Q: What does r2SCAN meta-GGA give for MgGeTl2In2O8 (space group Cm) (remark: doubtful)?
A: The electron band mass is 3.14 m₀.

Task: estimate the HISS+SOC result for ordered Cd0.6Hg0.4Se0.8Te0.2 (space group R3m).
Answer: electron band mass 0.06 m₀

Q: What does mTASK give for BiHfLaO6 (space group P312) (remark: doubtful: the run may have ended in a false, metastable or unconverged electronic or spin state)?
A: The electron band mass is 0.87 m₀.

Q: What does HSE06 hybrid DFT give for SrTiIrAl (space group F-43m) (remark: doubtful)?
A: The electron band mass is 1.00 m₀.

Task: estimate the vdW-DF-cx result for ordered CdSe0.75Te0.25 (space group Cm) (biaxially strained by +2.4% in the (100) plane).
Answer: electron band mass 0.06 m₀

Q: What does PBEsol+D3 give for BaMgLa2O5 (space group Immm)?
A: The electron band mass is 0.82 m₀.

Q: What does mBJ give for 2H-AgInO2?
A: The electron band mass is 0.39 m₀.

Q: What does r2SCAN meta-GGA give for BaSrS2O8 (space group P-3m1)?
A: The electron band mass is 0.68 m₀.